Simulation summary

1. β-Nb2C [P-31m]: SCAN electronic DOS in a window of about ±0.4 eV centered on the Fermi energy 0.433 states/eV per atom
2. NbPtCu4 [F-43m, cubic], Zn incorporated on the Cu sublattice (ZnCu), 1 out of 16: BLYP electronic DOS in a window of about ±0.4 eV centered on the Fermi energy 0.502 states/eV per atom
3. Hf4PtGa3 [Pmm2, orthorhombic], neutral Ga monovacancy (VGa) (site 3 of 3), supercell of 32 atoms: MS-B86bl electronic DOS in a window of about ±0.4 eV centered on the Fermi energy 0.632 states/eV per atom
4. Pd9Au2Ag [P4/mmm, tetragonal]: DFT-HSE06 electronic DOS in a window of about ±0.4 eV centered on the Fermi energy 0.763 states/eV per atom
5. Ba2CuO4 [I4/mmm, tetragonal], neutral O monovacancy (VO) (next to 1 Cu), supercell of 35 atoms: DFT-PBEsol (remark: doubtful: the average over energy may be far from the value at the Fermi level itself, and can even change the other way) electronic DOS in a window of about ±0.4 eV centered on the Fermi energy 0.426 states/eV per atom
6. Pt4Ag5 [I4/mmm, tetragonal], neutral Pt monovacancy (VPt), supercell of 27 atoms: optB88-vdW electronic DOS in a window of about ±0.4 eV centered on the Fermi energy 0.645 states/eV per atom
7. Sc6Ru5Ag [Immm, orthorhombic]: DFT-r2SCAN electronic DOS in a window of about ±0.4 eV centered on the Fermi energy 0.557 states/eV per atom
8. La2Pd4GaAl3 [C222, orthorhombic]: DFT-PBEsol electronic DOS in a window of about ±0.4 eV centered on the Fermi energy 0.660 states/eV per atom
9. Si11C [P-4m2, tetragonal], neutral C self-interstitial (C_i), supercell of 48 atoms: DFT-r2SCAN electronic DOS in a window of about ±0.4 eV centered on the Fermi energy 0.098 states/eV per atom
10. BiNiF6 [R-3, rhombohedral], Cd incorporated on the Ni sublattice (CdNi), 1 out of 4: DFT (LDA) electronic DOS in a window of about ±0.4 eV centered on the Fermi energy 0.217 states/eV per atom, maximum site-projected spin moment 0.621 Bohr magnetons
11. W2RuNi [P4/mmm], Cu substituting for Ru, 1 in 8: DFT-PBEsol electronic DOS in a window of about ±0.4 eV centered on the Fermi energy 0.622 states/eV per atom
12. Ga3Al3N5Sb [P3m1, trigonal], O incorporated on the N sublattice (ON) (site 1 of 5), 5% O-doped: rev-vdW-DF2 electronic DOS in a window of about ±0.4 eV centered on the Fermi energy 0.090 states/eV per atom
13. hexagonal GaTe [P63/mmc], Be substituting for Te, 25% Be: rVV10 electronic DOS in a window of about ±0.4 eV centered on the Fermi energy 0.144 states/eV per atom
14. VCo3 [Pm-3m], Pt substituting for V, 1 in 8: DFT-HSE06 electronic DOS in a window of about ±0.4 eV centered on the Fermi energy 0.475 states/eV per atom
15. MoAl2 [Cmcm, orthorhombic], neutral O in an interstitial position (O_i), supercell of 36 atoms: DFT (LDA) electronic DOS in a window of about ±0.4 eV centered on the Fermi energy 0.336 states/eV per atom
16. Y2CuSe [P21/m, monoclinic], neutral Y self-interstitial (Y_i), supercell of 32 atoms: optB88-vdW electronic DOS in a window of about ±0.4 eV centered on the Fermi energy 0.662 states/eV per atom
17. Ta3B4 [Immm, orthorhombic]: MS-B86bl electronic DOS in a window of about ±0.4 eV centered on the Fermi energy 0.269 states/eV per atom
18. Sc3CuZnCd2Si2 [Amm2, orthorhombic]: DFT-PBEsol electronic DOS in a window of about ±0.4 eV centered on the Fermi energy 0.366 states/eV per atom, mixing energy relative to Sc3CuZn3Si2 and Sc3CuCd3Si2 in the P-62m structure 3.859 meV/atom
19. Nb3Rh [Pm-3n, cubic], W incorporated on the Nb sublattice (WNb), 16.7% W-doped: vdW-DF-cx electronic DOS in a window of about ±0.4 eV centered on the Fermi energy 0.981 states/eV per atom
20. 1T'-WTe2 [P21/m, monoclinic]: rev-vdW-DF2 electronic DOS in a window of about ±0.4 eV centered on the Fermi energy 0.274 states/eV per atom
21. Zr4InTe8 [R-3m], neutral In-on-Te antisite (3-fold site), 26-atom cell: optB88-vdW electronic DOS in a window of about ±0.4 eV centered on the Fermi energy 0.541 states/eV per atom
22. Ru2Co3NiAl6 [Pmmm]: optB88-vdW electronic DOS in a window of about ±0.4 eV centered on the Fermi energy 0.441 states/eV per atom
23. Ba8Sb5Te [I-4, tetragonal], neutral Te on the Sb site (TeSb) (site 1 of 2), supercell of 28 atoms: DFT-PBEsol (remark: doubtful: the average over energy may be far from the value at the Fermi level itself, and can even change the other way) electronic DOS in a window of about ±0.4 eV centered on the Fermi energy 0.575 states/eV per atom
24. Ca2Ir3PdGe4 [P-4m2, tetragonal], neutral Ir monovacancy (VIr) (4-fold site), supercell of 30 atoms: DFT-PBEsol electronic DOS in a window of about ±0.4 eV centered on the Fermi energy 0.506 states/eV per atom
25. Ti8GaC4 [C2/m, monoclinic]: r2SCAN+rVV10 electronic DOS in a window of about ±0.4 eV centered on the Fermi energy 0.548 states/eV per atom
26. Ta2PdC [R-3m, rhombohedral]: DFT-r2SCAN electronic DOS in a window of about ±0.4 eV centered on the Fermi energy 0.528 states/eV per atom
27. NbV2Ga2 [P4/mbm, tetragonal], Fe incorporated on the vanadium sublattice (Fe_V), 1 out of 12: DFT-PBEsol electronic DOS in a window of about ±0.4 eV centered on the Fermi energy 0.689 states/eV per atom, degree of spin polarisation around E_F 2.95 %, net μ_spin per cell 1.954 Bohr magnetons, maximum site-projected spin moment 1.818 Bohr magnetons
28. orthorhombic RuB2, C incorporated on the B sublattice (CB), 1 out of 16: BEEF-vdW electronic DOS in a window of about ±0.4 eV centered on the Fermi energy 0.276 states/eV per atom
29. YTi2Rh2 [I4/mmm], neutral Ti vacancy, 25-atom cell: r2SCAN+D3(BJ)+SOC electronic DOS in a window of about ±0.4 eV centered on the Fermi energy 0.885 states/eV per atom
30. YbRh2Si2 [I4/mmm, tetragonal], Fe incorporated on the Rh sublattice (FeRh), 1 out of 10: DFT-PBEsol (remark: doubtful) electronic DOS in a window of about ±0.4 eV centered on the Fermi energy 2.531 states/eV per atom
31. HfNi2Si2 [P4/nmm, tetragonal]: HISS (remark: doubtful: it relaxed to a cell whose proportions differ from the given one's by over 8%) electronic DOS in a window of about ±0.4 eV centered on the Fermi energy 0.276 states/eV per atom
32. Pb2Sn3HgTe6 [P-1], neutral Te vacancy (next to 2 Hg, 1 Pb and 3 Sn), 36-atom cell: DFT (LDA) electronic DOS in a window of about ±0.4 eV centered on the Fermi energy 0.293 states/eV per atom